DFT results

At the r2SCAN+rVV10 level, a polar o-phase (Pca21) ZrO₂ (010) film with 2 layers of metal ions and vacuum on both sides (polar axis c, bare) (remark: not checked against measurements; it may have no barrier to the lower form; only metastable) shows a cation-plane spacing d(1–2), numbered from the outermost plane, mean of top and bottom of 2.161 Å. At the HSE06 on r2SCAN geometries level, a Zn atom (neighbours O at 1.91, 2.01 and 2.05 Å; H at 1.64 Å; nearest metal Ga at 3.00 Å; 1.64 Å from the defect) at an O vacancy with one H 2.1 Å away (charge -1; as H on metal; the missing O was bonded to 1 In, 1 Ga and 1 Zn; the metals nearest to the vacant site are Zn at 1.5 Å, Ga at 1.6 Å, In at 2.4 Å, Ga at 3.1 Å and Zn at 3.3 Å) in amorphous In-Ga-Zn oxide (In:Ga:Zn = 1:3:2) (remark: such values missed their lab check; a learned potential made the glass; the structure isn't a minimum in HSE06; metals trap two of the electrons, and in HSE06 such forms are almost never as stable as charge +1) shows a ⁶⁷Zn quadrupolar coupling constant C_Q of -24.0 MHz and a ηQ of 0.66.